{"compound": "Hf4Co3Rh", "space_group": "R-3m, rhombohedral", "method": "DFT-r2SCAN", "g(EF) [per eV per atom]": 0.41}
{"compound": "SrGdFe4C4", "space_group": "P4/mmm, tetragonal", "method": "DFT-r2SCAN", "Drude plasma frequency [eV]": 2.54, "square root of the mean-square Fermi velocity [×10⁵ m/s]": 2.63, "ρ0 × λ [×10⁻¹⁶ Ω m²]": 21.6, "minimum plasma frequency [eV]": 1.71, "max. plasma freq. [eV]": 2.87, "electrical resistivity times electron mean free path (ρ·λ) for transport along the best axis [×10⁻¹⁶ Ω m²]": 17.3}
{"compound": "Bi3NbO7", "space_group": "P-1, triclinic", "method": "GW (G₀W₀@r2SCAN)", "theoretical bandgap energy [eV]": 3.65}
{"compound": "Ba3TiMo2O9", "space_group": "C2", "method": "DFT-HSE06", "theoretical bandgap energy [eV]": 1.29}